vdW-DF2 predicts that Co3Pd (I4/mmm) (remark: doubtful: it includes the strain energy of another functional's geometry) has a formation energy of 0.15 eV per atom.

r2SCAN gives cubic CoIrZrHf (F-43m, No. 216) (remark: not the ground state) a lattice constant a of 6.491 Å, a density of 12.65 g/cm³, a mean distance to the nearest neighbour of 2.811 Å and a mean distance from Co to its 8 nearest neighbours of 2.811 Å.

HSE12s predicts that mercury replacing silver (HgAg) (site 1 of 3) in triclinic Ag₃CsF₆ (P1, No. 1) (1 of 9 replaced) has a calculated gap between filled and empty levels of 2.782 eV, a net spin moment of the cell of 1 μB and a largest spin moment on one atom of 0.660 μB.

PBEsol predicts that triclinic SnIn₂Ag₈ (P-1, No. 2) has a density of states within about 0.4 eV of the Fermi level of 0.272 states/eV per atom.